First-principles data

When a (110)-oriented surface of Ni2CoB in Cmcm (film 5.2 angstroms in thickness) is calculated with HSE06 (remark: doubtful: it includes the strain energy of another functional's geometry), the surface energy is 2.3 J/m2.
We ran r2SCAN on the (0001) surface of Co3Ga4 in R-3m (19.2 Å film) and found that its surface energy is 1.5 J/m2.